Simulation summary

1. SrPd2AsH (Cmcm): r²SCAN mean Bader basin volume (Sr) 18.0 Å³, mean Bader basin volume (Pd) 19.8 Å³, mean Bader basin volume (As) 19.1 Å³, mean Bader basin volume (H) 6.6 Å³
2. Yb-Cu-Al compound YbCuAl (P$\bar{6}$2m): r²SCAN mean Bader basin volume (Yb) 16.5 Å³, mean Bader basin volume (Cu) 23.0 Å³, mean Bader basin volume (Al) 16.6 Å³
3. Mg$_{3}$PN (R$\bar{3}$c): r²SCAN mean Bader basin volume (Mg) 5.5 Å³, mean Bader basin volume (P) 36.0 Å³, mean Bader basin volume (N) 19.5 Å³
4. titanium ruthenium antimonide Ti$_{5}$Ru$_{6}$Sb (Immm): r²SCAN mean Bader basin volume (Ti) 9.2 Å³, mean Bader basin volume (Ru) 18.9 Å³, mean Bader basin volume (Sb) 16.9 Å³
5. BaRhGe (P4/nmm): r2SCAN+rVV10 mean Bader basin volume (Ba) 39.3 Å³, mean Bader basin volume (Rh) 19.3 Å³, mean Bader basin volume (Ge) 26.1 Å³
6. VPt7 (I4/mmm): r²SCAN mean Bader basin volume (V) 8.9 Å³, mean Bader basin volume (Pt) 15.9 Å³
7. Hf-Ta-Pd compound Hf$_{2}$TaPd (P4/mmm): r²SCAN mean Bader basin volume (Hf) 15.6 Å³, mean Bader basin volume (Ta) 22.6 Å³, mean Bader basin volume (Pd) 21.9 Å³
8. Sr-Ag-Ga compound SrAg$_{2}$Ga (Pnma): r²SCAN mean Bader basin volume (Sr) 19.7 Å³, mean Bader basin volume (Ag) 25.2 Å³, mean Bader basin volume (Ga) 20.4 Å³
9. Y-Ru-Zn compound Y$_{2}$Ru$_{2}$Zn (Immm): r²SCAN mean Bader basin volume (Y) 15.9 Å³, mean Bader basin volume (Ru) 25.0 Å³, mean Bader basin volume (Zn) 17.9 Å³
10. PbReO4Cl (Pmn21): r²SCAN mean Bader basin volume (Pb) 22.2 Å³, mean Bader basin volume (Re) 10.9 Å³, mean Bader basin volume (O) 15.0 Å³, mean Bader basin volume (Cl) 28.7 Å³
11. barium lanthanum aluminum oxide Ba$_{3}$LaAl$_{2}$O$_{8}$ (P2/c): r²SCAN mean Bader basin volume (Ba) 24.8 Å³, mean Bader basin volume (La) 17.6 Å³, mean Bader basin volume (Al) 3.6 Å³, mean Bader basin volume (O) 16.9 Å³
12. Ca4Pt7Ge6 (Im-3m): r²SCAN mean Bader basin volume (Ca) 12.0 Å³, mean Bader basin volume (Pt) 21.9 Å³, mean Bader basin volume (Ge) 17.3 Å³
13. titanium chromium germanide Ti$_{2}$CrGe$_{6}$ (C222): r²SCAN mean Bader basin volume (Ti) 10.5 Å³, mean Bader basin volume (Cr) 11.9 Å³, mean Bader basin volume (Ge) 17.8 Å³
14. Nb-Fe-Ni compound NbFeNi$_{2}$ (I4/mmm): r²SCAN mean Bader basin volume (Nb) 12.8 Å³, mean Bader basin volume (Fe) 11.7 Å³, mean Bader basin volume (Ni) 12.6 Å³
15. sodium iridium phosphide NaIr$_{4}$P$_{12}$ (Im$\bar{3}$): r²SCAN mean Bader basin volume (Na) 8.5 Å³, mean Bader basin volume (Ir) 17.4 Å³, mean Bader basin volume (P) 15.5 Å³
16. Mg-Zr-Ir compound Mg$_{3}$ZrIr$_{4}$ (P4/mmm): r²SCAN mean Bader basin volume (Mg) 4.9 Å³, mean Bader basin volume (Zr) 11.7 Å³, mean Bader basin volume (Ir) 24.4 Å³
17. titanium tantalum telluride TiTaTe$_{4}$ (P$\bar{3}$m1): r2SCAN+rVV10 mean Bader basin volume (Ti) 10.8 Å³, mean Bader basin volume (Ta) 15.9 Å³, mean Bader basin volume (Te) 34.3 Å³
18. Li$_{2}$Hg(HF$_{2}$)F$_{4}$ (C2/m): r²SCAN mean Bader basin volume (Li) 2.9 Å³, mean Bader basin volume (Hg) 16.4 Å³, mean Bader basin volume (H) 0.8 Å³, mean Bader basin volume (F) 14.1 Å³
19. barium copper sulfide BaCu$_{2}$S$_{2}$ (P$\bar{3}$m1): r²SCAN mean Bader basin volume (Ba) 24.9 Å³, mean Bader basin volume (Cu) 14.1 Å³, mean Bader basin volume (S) 23.7 Å³
20. tungsten manganese phosphide WMnP (P2$_{1}$/m): r²SCAN mean Bader basin volume (W) 14.0 Å³, mean Bader basin volume (Mn) 9.6 Å³, mean Bader basin volume (P) 14.1 Å³
21. ThHTeI (R3m): r2SCAN+rVV10 mean Bader basin volume (Th) 21.6 Å³, mean Bader basin volume (H) 7.9 Å³, mean Bader basin volume (Te) 42.1 Å³, mean Bader basin volume (I) 41.9 Å³
22. strontium palladium germanide Sr$_{2}$Pd$_{2}$Ge (C2/c): r²SCAN mean Bader basin volume (Sr) 19.8 Å³, mean Bader basin volume (Pd) 26.4 Å³, mean Bader basin volume (Ge) 26.6 Å³
23. cubic cesium tin(IV) bromide: r2SCAN+rVV10 mean Bader basin volume (Cs) 37.2 Å³, mean Bader basin volume (Sn) 14.5 Å³, mean Bader basin volume (Br) 37.3 Å³
24. Pt-V-Al compound Pt$_{2}$VAl (P4/mmm): r²SCAN mean Bader basin volume (Pt) 21.3 Å³, mean Bader basin volume (V) 10.6 Å³, mean Bader basin volume (Al) 4.6 Å³
25. NiPtCuGa (F-43m): r²SCAN mean Bader basin volume (Ni) 11.5 Å³, mean Bader basin volume (Pt) 18.4 Å³, mean Bader basin volume (Cu) 10.4 Å³, mean Bader basin volume (Ga) 10.8 Å³
26. SrCuSeF (P4/nmm): r²SCAN mean Bader basin volume (Sr) 17.0 Å³, mean Bader basin volume (Cu) 13.8 Å³, mean Bader basin volume (Se) 27.9 Å³, mean Bader basin volume (F) 13.9 Å³
27. Zr2TaZn (P4/mmm): r²SCAN mean Bader basin volume (Zr) 16.7 Å³, mean Bader basin volume (Ta) 24.0 Å³, mean Bader basin volume (Zn) 20.4 Å³
28. ZnCrTiS4 (Imma): r²SCAN mean Bader basin volume (Zn) 13.3 Å³, mean Bader basin volume (Cr) 9.8 Å³, mean Bader basin volume (Ti) 9.5 Å³, mean Bader basin volume (S) 24.0 Å³
29. C24H12Cl4O8S8 (C2/m): r2SCAN+rVV10 mean Bader basin volume (C) 9.5 Å³, mean Bader basin volume (H) 4.0 Å³, mean Bader basin volume (O) 16.0 Å³, mean Bader basin volume (S) 22.4 Å³, mean Bader basin volume (Cl) 28.6 Å³
30. palladium germanide PdGe$_{4}$ (P4/nbm): r2SCAN+rVV10 mean Bader basin volume (Pd) 17.7 Å³, mean Bader basin volume (Ge) 18.1 Å³
31. zinc tungsten oxide ZnW$_{2}$O$_{6}$ (Cc): r2SCAN+U mean Bader basin volume (Zn) 9.3 Å³, mean Bader basin volume (W) 9.8 Å³, mean Bader basin volume (O) 12.9 Å³
32. calcium nickel silver antimonide Ca$_{2}$Ni$_{3}$AgSb$_{4}$ (P$\bar{4}$m2): r²SCAN mean Bader basin volume (Ca) 14.6 Å³, mean Bader basin volume (Ni) 16.6 Å³, mean Bader basin volume (Ag) 20.8 Å³, mean Bader basin volume (Sb) 27.2 Å³